Computed values

formula, symmetry, case, method, remark, mean Fermi velocity [×10⁵ m/s]
Ir4Si5, P21/m, "r2SCAN structure, axes b < a < c", r²SCAN with spin–orbit coupling, -, 7.05
Y2Rh3Sn5, Cmc21, "r2SCAN structure, axes a < c < b", LAK, -, 4.95
Ti₃LiS₆, P-3m1, r²SCAN geometry, r2SCAN, "without dispersion, so weakly bound layers or chains may lie too far apart", 3.30
BaZn2Sn2, P4/nmm, r2SCAN structure, HSE06, -, 11.7
ReZrSi, P-62m, r²SCAN geometry, PBEsol, -, 3.61
sudburyite (palladium monoantimonide), P6₃/mmc, r²SCAN geometry, r2SCAN, -, 9.82
Pd₂CaSi₂, I4/mmm, r²SCAN geometry, HSE06, -, 7.47
HgY, Pm-3m, r²SCAN geometry, r2SCAN, -, 6.11
B32 lithium aluminide, -, r²SCAN geometry, PBEsol, -, 5.96
CoScB₄, Pbam, "structure optimized with r2SCAN, axes chosen so that b > a > c", PBEsol, -, 2.97
niobium tetratelluride, P4/mcc, r²SCAN geometry, HSE06, "without dispersion, so weakly bound layers or chains may lie too far apart", 5.78
cubic NiP2, Pa-3, r2SCAN structure, PBEsol, "it has a gap, or nearly one, in some functional, so may be no metal", 3.31
Al₇Au₃Lu, R-3c, r²SCAN geometry, PBEsol, -, 6.84
rock-salt NbC, Fm-3m, r2SCAN structure, r²SCAN with spin–orbit coupling, -, 8.58
YZnGa, P63/mmc, r2SCAN structure, PBEsol, -, 5.62
Ir₃ScB₄, P6₃/m, r²SCAN geometry, HSE06, -, 5.26
LuAu2In, Fm-3m, r2SCAN structure, r²SCAN with spin–orbit coupling, -, 10.1
ScOsB2, Pnma, "r2SCAN structure, axes b < a < c", r²SCAN with spin–orbit coupling, -, 2.18
Bi₂Pt₃S₂, I2₁3, r²SCAN geometry, PBEsol, -, 6.31
RhLaSi, P2₁3, r²SCAN geometry, LAK, -, 4.09
SrIn4, C2/m, "r2SCAN structure, axes b < c < a", LAK, -, 7.94
Pb₂K, P6₃/mmc, r²SCAN geometry, PBEsol, -, 7.90
Cu₄Y₃Ge₄, Immm, "r²SCAN geometry, a < b < c setting", r2SCAN, -, 6.37
L12 Pt3Ag, Pm-3m, r2SCAN structure, LAK, -, 6.12